Crystal	Case	Method	Remark	Axial ⁵³Cr hyperfine coupling b (A∥ = a + 2b) [MHz]
anatase (TiO<sub>2</sub>)	Cr<sub>Ti</sub>, charge +1, spin 1/2, about Cs symmetry, nucleus: Cr with 6 O at 1.63 to 2.07 Å, part of the defect and with the most spin	r2SCAN on HSE06 geometries	transition-metal guests' couplings missed their lab check; the orbital term is left out, and may be large; in a test radical the isotropic part was over 25% off the all-electron value	25.4
AlN	Cr<sub>Al</sub>, charge +1, spin 1, about C3v symmetry, nucleus: Cr with 4 N at 1.86 to 1.89 Å, part of the defect and with the most spin	r2SCAN on HSE06 geometries	transition-metal guests' couplings missed their lab check; the orbital term is left out, and may be large; in a test radical the isotropic part was over 25% off the all-electron value	-2.40